Formula & Space group & Theory & Result \\
\hline
La5Sn2As & I4/mcm & DFT-r2SCAN & resistivity times mean free path along worst axis 41.1 ×10⁻¹⁶ Ω m²; spin polarisation of current 24 % \\
monoclinic La₄Ag₂Au₃ & C2/m & DFT-r2SCAN & nearest neighbours (Au–Au) 2.80 Å; nearest neighbours (Ag–Au) 2.90 Å; nearest neighbours (La–Au) 3.06 Å \\